Simulation summary

| Formula | Space group | System | Method | Remark | Result |
|---|---|---|---|---|---|
| Pd6MnTa | P-6m2, #187 | - | DFT (r2SCAN) | - | formation enthalpy -0.45 eV atom⁻¹ |
| ScBaGeF | P4/nmm, #129 | - | SevenNet-0 (machine-learned potential) | without LO-TO splitting | highest optical phonon frequency at Γ 247 cm^-1 |
| AlInLi2SSe3 | P1, #1 | - | DFT-PBEsol | - | electron band mass 0.27 m_e |
| C14H16Cu2N8S4 | P-1, #2 | - | PBEsol+DMFT | - | calculated E_gap 0.00 eV |
| Ruddlesden–Popper V2Sr3O7 | - | - | PBEsol+DMFT | - | maximum long-time d-shell magnetic moment in the paramagnetic phase 0.485 Bohr magnetons; largest instantaneous d-electron local moment 1.577 Bohr magnetons; m*/m_band 1.753 |
| Bi3La4Te | P2/c, #13 | biaxial ε_∥ = +1%, (100) plane | r2SCAN+rVV10 | - | electronic density of states near the Fermi level (within about 0.4 eV) 0.345 states/eV per atom; E_strain 1.722 meV/atom; mean biaxial stress (tension positive) 0.770 GPa |
| CoTa | Pm-3m, #221 | biaxial ε_∥ = -2%, (001) plane | DFT (r2SCAN) | not the ground state | net magnetic moment μ 0.92 Bohr magnetons per atom |
| HfRh6Au2 | Immm | - | PET-MAD-S 1.6 (machine-learned potential) | - | wavenumber of the lowest-lying optical phonon at the Brillouin zone centre (negative if imaginary) 86.55 cm^-1 |
| PbAuLa | P63mc, #186 | +1.5% shear, axes [1-100] and [0001] | PBEsol+D3(BJ) | - | calculated E_gap 0.00 eV |
| Ni2Pt5Co2Fe | P2/m, #10 | - | EAM (force field) | - | wavenumber of the lowest-lying optical phonon at the Brillouin zone centre (negative if imaginary) 43.76 cm^-1 |
| Co4FeHf | F-43m, #216 | - | PET-OMat-S (machine-learned potential) | without LO-TO splitting | highest optical phonon frequency at Γ 347 cm^-1 |
| ordered Ta0.5Nb0.5Ir3 | P-6m2, #187 | biaxial ε_∥ = +4.5%, (0001) plane | DFT-PBEsol | - | electronic density of states near the Fermi level (within about 0.2 eV) 0.458 states/eV per atom; E_strain 115.0 meV/atom; mean biaxial stress (tension positive) 24.99 GPa |
| FeWCl7 | P1 | - | TPSSh | - | largest atomic spin magnetic moment 3.524 Bohr magnetons |
| Fe2AgAl3 | P4/mmm | - | DFT (LDA) | - | net magnetic moment μ 0.10 Bohr magnetons per atom |
| ZrTaNi2Ge4 | P4mm | - | DFT-PBEsol | - | mean atomic volume 15.1 Å^3/atom |
| Ge3S5Se | R3 | - | r2SCAN+rVV10 | - | mass density 4.157 g/cm3; mean nearest-neighbour (NN) spacing 2.413 Å; lattice constant a 5.958 Å; lattice parameter c 17.82 Å; mean Ge-site bond distance (CN = 6) 2.430 Å |
| Zn2CuBa | Cmcm, #63 | biaxial ε_∥ = +1%, (100) plane | DFT-PBEsol | - | mean atomic volume 22.1 Å^3/atom |
| ordered K0.4Na0.6Br | C2/m, #12 | - | TPSS | doubtful: it includes the strain energy of another functional's geometry | formation enthalpy -1.72 eV atom⁻¹ |
| iron(II) oxide | I4/mmm, #139 | - | DFT (r2SCAN) | not the ground state | calculated E_gap 0.00 eV |
| MnMgSi | P4/nmm, #129 | -1.2% [001] uniaxial strain | DFT-PBEsol | - | lattice constant a 3.796 Å; lattice parameter c 6.250 Å; mass density 3.958 g/cm3; mean nearest-neighbour (NN) spacing 2.490 Å; shortest bond length from Si to its first coordination sphere 2.360 Å; distance from Si to its farthest first-shell neighbor 2.360 Å |
| SnCa3F2 | Cmcm, #63 | - | DFT (r2SCAN) | - | mean atomic volume 23.0 Å^3/atom |
| Pd2Nb | Immm, #71 | (001) biaxial strain, ε_∥ = +2.4%, ε_⊥ = 0 | DFT-PBEsol | - | electronic density of states near the Fermi level (within about 0.2 eV) 0.652 states/eV per atom; Fermi-surface average of v_F 5.193 10⁵ m/s; E_strain 26.26 meV/atom; mean biaxial stress (tension positive) 10.75 GPa |
| Ni2CuPtFe | Cm, #8 | ordered, space group R3m, 40% unlike pairs | PBEsol+DMFT | - | maximum long-time d-shell magnetic moment in the paramagnetic phase 2.361 Bohr magnetons; largest instantaneous d-electron local moment 2.662 Bohr magnetons |
| C20H8F2Mn2O8S2 | P-1, #2 | - | rVV10 | without LO-TO splitting | highest optical phonon frequency at Γ 3155 cm^-1 |